Calculations on W on Ta's site in Sr2ScTaO6 [P21/c] (in the growth that favours it most) with r2SCAN with HSE06 band edges (remark: further charges may be stable) yield a formation energy with Fermi level at valence band top (charge +1) of -3.95 eV, a formation energy with Fermi level at valence band top (charge 0) of 0.10 eV, a formation energy with Fermi level at valence band top (charge -1) of 4.52 eV, a formation energy with Fermi level at valence band top (charge -2) of 9.31 eV and a formation energy with Fermi level at valence band top (charge -3) of 15.25 eV.

With r2SCAN with HSE06 band edges, we obtain for interstitial Si in chalcopyrite ZnSiAs2 [I-42d] (in the growth that favours it most) a formation energy with Fermi level at valence band top (charge +4) of 2.91 eV and a formation energy with Fermi level at valence band top (charge +3) of 3.07 eV.

With r2SCAN with HSE06 band edges, we obtain for As on the Hf site in NASICON-type NaHf2As3O12 (growth conditions giving the lowest defect formation energy) (remark: further charges may be stable) a formation energy with Fermi level at valence band top (charge +1) of -1.34 eV and a formation energy with Fermi level at valence band top (charge -1) of 4.48 eV.

With r2SCAN with HSE06 band edges, we obtain for Cl incorporated on the O sublattice in Bi3Ag25O18 [P-3, #147] (6g site (0.16, 0.46, 0.06), chemical potentials set by the decomposition products) (remark: further charges may be stable) a formation energy with Fermi level at valence band top (charge +1) of -0.19 eV.